Calculated properties

1. selenium (R-3, no. 148): r2SCAN+rVV10 calculated band gap 1.42 eV; vs expt.: band gap 1.9 eV (rhombohedral (Se6 rings))
2. ordered Mg0.75Zn0.25 (P6_3/mmc, no. 194): r2SCAN shear modulus 24.4 GPa, Young's modulus 62.4 GPa